Computed values

- tetragonal IrNi3Sc2Sn4 (space group P-4m2): r2SCAN V/N 18.7 Å3/atom
- trigonal CdF6RbSb (space group P3): r2SCAN V/N 17.0 Å3/atom
- C28H20N6 (space group P-1): r2SCAN+rVV10 V/N 10.0 Å3/atom
- cubic Ni6Sc12Sn (space group Im-3): r2SCAN V/N 19.3 Å3/atom